Q: What does r2SCAN give for Pb4Sn3S6Se (Cm) (at 4 GPa)?
A: The volume per atom is 25 Å³ per atom.

Q: What does HSE06 give for MnFeRhGe (F-43m) (remark: doubtful: it includes the strain energy of another functional's geometry)?
A: The ΔHf is -0.1 eV per atom.

Task: estimate the r2SCAN result for Sn4Ge5Si5 (R3m, no. 160) (+2% (0001) biaxial strain, out-of-plane dimension fixed).
Answer: E_strained − E_unstrained 9.550 meV per atom and average of the two in-plane principal stresses (tension taken as positive) 3.046 GPa

Task: estimate the TM result for Zr8C4N (P-4m2, no. 115).
Answer: density of states N(E) averaged over approximately EF ± 0.4 eV 0.491 states/eV per atom

Q: What does LDA give for VCo2 (Immm, no. 71)?
A: The density of states N(E) averaged over approximately EF ± 0.2 eV is 1.501 states/eV per atom, the average Fermi velocity is 2.269 10⁵ m/s, the spin polarisation near the Fermi level is -30.69 % and the largest local magnetic moment (spin contribution) is 0.590 μ_B.

Q: What does r2SCAN give for CrNi4Au3 (I4/mmm) (on the lattice of CrPt4Au3)?
A: The magnetic moment is 0.9 μ_B/atom.

Task: estimate the PBEsol result for BaTaIrO6 (P312, no. 149).
Answer: magnetic moment 0.2 μ_B/atom

Q: What does rev-vdW-DF2 give for La2Te2S (R-3m, no. 166) (biaxial ε∥ = +1.5%, (0001) plane)?
A: The E_strained − E_unstrained is 2.695 meV per atom and the average of the two in-plane principal stresses (tension taken as positive) is 0.833 GPa.